Simulation summary

Within r2SCAN+rVV10 with HSE06 band edges, Se_{i} in ordered Mg0.8Zn0.2Se [#160] (in the growth that favours it most) (remark: further charges may be stable) is found to have a defect formation energy ΔHD,q (q = +2, EF = EV) of 0.92 eV, a defect formation energy ΔHD,q (q = +1, EF = EV) of 1.29 eV, a defect formation energy ΔHD,q (q = 0, EF = EV) of 1.62 eV, a defect formation energy ΔHD,q (q = -1, EF = EV) of 4.37 eV and a defect formation energy ΔHD,q (q = -2, EF = EV) of 7.26 eV. Within r2SCAN with HSE06 band edges, vanadium replacing Sc in orthorhombic Sc2W3O12 (in the growth that favours it most) is found to have a defect formation energy ΔHD,q (q = +2, EF = EV) of -3.91 eV, a defect formation energy ΔHD,q (q = +1, EF = EV) of -2.27 eV, a defect formation energy ΔHD,q (q = 0, EF = EV) of 0.45 eV and a defect formation energy ΔHD,q (q = -1, EF = EV) of 4.78 eV. Within r2SCAN+rVV10 with HSE06 band edges, H_{i} in γ-GaSe (in the growth that favours it most) is found to have a defect formation energy at mid-gap of 1.62 eV. Within HSE06, O_{i} in AgIn(SO4)2 [#12] (remark: further charges may be stable) is found to have an acceptor ionization energy (0/−1) of 1.39 eV, a (0/−1) thermodynamic transition level below the conduction band edge of 2.92 eV, a (−1/−2) thermodynamic transition level above the valence band edge of 3.53 eV and a (−1/−2) thermodynamic transition level below the conduction band edge of 0.78 eV.